r²SCAN gives orthorhombic perovskite bismuth indate [Pna21] a crystallographic density Dx of 8.72 g/cm³, a signed distance to the hull of all other phases (positive above) of 28 meV atom⁻¹ and an atomisation energy per atom of 4.16 eV/atom.

HSE06 predicts that the cesium chromium niobium oxide Cs24Cr7NbO28 [P1] has a calculated VBM–CBM gap of 2.71 eV.

r²SCAN gives a (0 2 1) slab of Ca-Pt-Zn compound CaPtZn [Cmcm] a surface energy γ of 1.01 J/m^2.

r²SCAN predicts that Sc3Ni6Pb5 [Immm] has a calculated VBM–CBM gap of 0.00 eV.

In the lab, HfSi2 (Cmcm) shows a work function of 4.51 eV (298 K). GGA-PBEsol gives the (010) surface of C49 HfSi2 [Cmcm] a WF of 4.28 eV.

r²SCAN gives a (10-12) slab of strontium palladium arsenide SrPdAs [P63/mmc] a surface energy γ of 0.81 J/m^2.

r²SCAN predicts that a (0 0 1) slab of yttrium scandium oxide YSc2O4 [Pm] (remark: on the first side of (001), next to Sc and Y) has a r2SCAN dissociative adsorption energy of H2 (adjacent fragments) of -2.09 eV.

the study of a defect in HSE06 (with r2SCAN's lattice and size correction) predicts that a chromium-for-phosphorus substitution (CrP) in tetracalcium phosphate [P21] has a donor level below the CBM (HSE06) of 4.54 eV, an acceptor transition level of the defect above the valence band maximum (HSE06) of 2.74 eV and an ionisation energy of the defect's deepest level with respect to the nearer band edge (HSE06) of 2.74 eV.

r²SCAN predicts that the Ti-W-Al compound TiWAl6 [P4/mmm] has a net spin moment of 0.00 Bohr magnetons per atom.

r2SCAN+rVV10 predicts that Ba2SiSe4 [P21/m] has an elongation of the Wulff polyhedron of 1.05, an equilibrium crystal shape (ECS) flatness of 1.12, an area fraction of the dominant facet family in the Wulff shape of 40 %, an area-averaged γ of the equilibrium crystal shape (ECS) of 0.41 J/m^2, a nanoparticle formation energy (size 5 nm) of -1.614 eV/atom and a particle sphericity from the Wulff construction of 0.88.

GGA-PBEsol gives the (010) surface of Zr2TiN3 [Immm] a surface energy γ of 1.52 J/m^2.

r²SCAN predicts that CdAg2SiTe3Se [P1] has a shear modulus G of 14 GPa and a Young's modulus of elasticity of 38 GPa.

r²SCAN predicts that BaLaCo4As4 [P4/mmm] has a volume per atom of 18.6 Å3/atom.

r²SCAN gives the barium strontium iridium oxide Ba5SrIr4O18 [C2] a calculated VBM–CBM gap of 1.11 eV.

r²SCAN predicts that Li4Ag4Au [I4/mmm] has a shear modulus G of 22 GPa and a Young's modulus of elasticity of 60 GPa.

r²SCAN gives a (10-12) slab of CrVGeC [P-3m1] a surface energy γ of 1.99 J/m^2.

r²SCAN predicts that the (105) surface of Fe3Pt2 [I4/mmm] has a WF of 4.76 eV.

HSE06 predicts that scheelite rubidium pertechnetate has a calculated VBM–CBM gap of 5.15 eV.

r2SCAN+rVV10 gives Sc2SiTe [R-3m] a shear modulus G of 45 GPa and a Young's modulus of elasticity of 112 GPa.

r2SCAN+rVV10 gives the zinc aluminum selenide Zn3Al2Se6 [C2] a crystallographic density Dx of 4.70 g/cm³, a signed distance to the hull of all other phases (positive above) of 13 meV atom⁻¹ and an atomisation energy per atom of 3.52 eV/atom.

r2SCAN+rVV10 predicts that CrB11S12O54 [P1] has a bulk elastic modulus of 40 GPa.

r2SCAN+rVV10 predicts that the Ca-Mg-Bi compound Ca2MgBi2 [Cmc21] has a bulk elastic modulus of 33 GPa.

r²SCAN gives Fe5Co4Ge [C2/m] a bulk elastic modulus of 185 GPa.

r2SCAN+rVV10 gives Ta4MnC2S4 [R-3m] a crystallographic density Dx of 9.40 g/cm³, a signed distance to the hull of all other phases (positive above) of 65 meV atom⁻¹, an atomisation energy per atom of 6.87 eV/atom and a DOS(EF) of 0.22 per eV per atom.

r²SCAN gives the Nd-Pd-Pt compound NdPd2Pt3 [P6/mmm] (remark: 4f moments left out) a net spin moment of 0.00 Bohr magnetons per atom.

r2SCAN+rVV10 gives a (10-11) slab of CaAl2Si2-type Mg2BaAs2 a surface energy γ of 0.60 J/m^2.

r²SCAN predicts that K3Cu2Br6 [I4/mmm] has a site magnetic moment (max.) of 0.09 Bohr magnetons, a net magnetization of 0.01 T and a spin polarization ratio at the Fermi energy (absolute value) of 9 %.

r2SCAN+rVV10 gives BaCa2(AsO4)2 [R-3] a bulk elastic modulus of 94 GPa.

GGA-PBEsol predicts that rock-salt LuTe [Fm-3m] has a crystallographic density Dx of 9.54 g/cm³, a signed distance to the hull of all other phases (positive above) of 57 meV atom⁻¹ and a DOS(EF) of 0.55 per eV per atom.

HSE06 predicts that the calcium magnesium oxide CaMg3O4 [Cmmm] has a calculated min. direct gap of 5.81 eV.

r²SCAN gives a (1 2 -3) slab of lithium zirconium oxide Li4Zr3O8 [P2/c] a surface energy γ of 1.02 J/m^2.

r²SCAN gives Zn3Te2Se [Cc] a crystallographic density Dx of 5.54 g/cm³, a signed distance to the hull of all other phases (positive above) of 13 meV atom⁻¹ and an atomisation energy per atom of 2.56 eV/atom.